Formula & Space group & Theory & Formation energy [eV per atom] \\
\hline
trigonal Cd$_3$HgZn$_2$Se$_6$ & P3m1, trigonal & DFT-PBE & -0.6 \\